Computed values

With PBE0-D3(BJ), we obtain for gaseous Nb(NtBu)(OiPr)3 a dipole moment of 1.57 D, a HOMO energy of -6.95 eV, a calculated HOMO-LUMO gap of 6.71 eV, a zero-point energy of 1106.8 kJ/mol, a standard entropy at 298 K of 686 J/(mol K) and a harmonic wavenumber of the strongest infrared band of 1169 cm-1.